{"compound": "hexagonal NiAs (10-10)/cubic Cu (110), lattice match 2", "method": "r2SCAN+rVV10", "work of separation [J/m²]": 2.44, "shortest distance across [Å]": 2.33, "contact potential [eV]": 0.557}
{"compound": "hexagonal Hf (0001)/cubic Cu (111), lattice match 2", "method": "r2SCAN+rVV10", "work of separation [J/m²]": 3.91, "shortest distance across [Å]": 2.52, "contact potential [eV]": -0.521}
{"compound": "cubic Li (100)/cubic Rh2P (111), lattice match 4", "method": "r2SCAN+rVV10", "work of separation [J/m²]": 2.18, "shortest distance across [Å]": 2.48, "contact potential [eV]": -1.59}
{"compound": "hexagonal Hf3Al3C5 (0001)/hexagonal WC (10-10), lattice match 2", "method": "r2SCAN+rVV10", "work of separation [J/m²]": 4.21, "shortest distance across [Å]": 1.99, "contact potential [eV]": -2.06}
{"compound": "tetragonal Sn (100)/rhombohedral Sb (0001)", "method": "r2SCAN+rVV10", "work of separation [J/m²]": 0.514, "shortest distance across [Å]": 3.10, "contact potential [eV]": 0.0151}
{"compound": "monoclinic MoO2 (10-1)/rhombohedral InBO3 (10-11)", "method": "r2SCAN+rVV10", "remark": "this method failed a lab check: work of separation", "work of separation [J/m²]": 0.700}
{"compound": "tetragonal Hf2Ge (211)/cubic TiN (100)", "method": "r2SCAN+rVV10", "work of separation [J/m²]": 2.28, "shortest distance across [Å]": 2.17, "contact potential [eV]": 1.46}
{"compound": "tetragonal BaNb7O9 (001)/hexagonal AlN (10-10)", "method": "r2SCAN+rVV10", "remark": "this method failed a lab check: work of separation", "work of separation [J/m²]": 1.40}